Calculations on the reaction Hf(NMe2)4 → Hf(NMe2)3* + NMe2* (Hf(NMe2)4 = tetrakis(dimethylamido)hafnium) at a full inhibitor layer of CF3C2H4SH (bound by CF3C2H4SH → C3H4SF3* + ½ H2; 5.7 per nm²) on Ru (0001), bare (at a gas pressure of 10 Pa, in a 1.57 nm² simulation cell) with transition-state theory on optB88-vdW//r2SCAN+rVV10 (remark: not checked against measurements; a surface atom is drawn up, over an unknown barrier; from a constrained structure, not a true saddle; the final products' energy is unknown; the inhibitors move aside, over an unknown barrier; with estimated vibrations) yield a log10 of the net rate per site in s⁻¹, ignoring competing reactions (150 °C) of -82.8, a log10 of the net rate per site in s⁻¹, ignoring competing reactions (250 °C) of -68.3 and a log10 of the net rate per site in s⁻¹, ignoring competing reactions (350 °C) of -58.3.
Calculations on the reaction O-H* + Hf(NEtMe)4 → O-Hf(NEtMe)3* + HNEtMe (Hf(NEtMe)4 = tetrakis(ethylmethylamido)hafnium) at a full inhibitor layer of bis(dimethylamino)dimethylsilane (bound by SiMe2(NMe2)2 + H* → SiC4H12N* + C2H7N; 1.7 per nm²) on amorphous HfO2 surface bearing 6.7 OH groups per nm² (at a gas pressure of 10 Pa, in a 1.19 nm² simulation cell) with transition-state theory on ωB97M-V//r2SCAN+rVV10 (remark: not checked against measurements; a surface atom is drawn up, over an unknown barrier; an unconfirmed saddle; one patch of a glass that a learned potential made; with estimated vibrations) yield a log10 of the net rate per site in s⁻¹, ignoring competing reactions (150 °C) of -13.3, a log10 of the net rate per site in s⁻¹, ignoring competing reactions (250 °C) of -11.8 and a log10 of the net rate per site in s⁻¹, ignoring competing reactions (350 °C) of -10.8.